DFT-HSE06 run on Ge4SiC in P3m1, -3% biaxial strain in the (0001) plane finished: mean density of states in a window of roughly ±0.2 eV centred on EF = 0.116 states/eV per atom
r2SCAN+D3(BJ) run on LuHBrI in P3̄m1 finished: orientationally averaged effective hole mass (harmonic average) = 0.953 m_e, modulus of rigidity (Hill average) = 17.58 GPa, isotropic Young's modulus in the Voigt–Reuss–Hill (VRH) scheme = 43.86 GPa, second-order elastic constant C11 = 99.42 GPa, second-order elastic constant C12 = 26.14 GPa